First-principles data

Task: estimate the DFT (r2SCAN) result for Ag2BaIn [#166].
Answer: width of the photon-energy range with hyperbolic dispersion 0.00 eV and mean ε2 over 800–2500 nm (interband only, no Drude term) 25

Task: estimate the DFT (r2SCAN) result for Y2CoIrAl4 [Amm2].
Answer: width of the photon-energy range with hyperbolic dispersion 0.00 eV and mean ε2 over 800–2500 nm (interband only, no Drude term) 29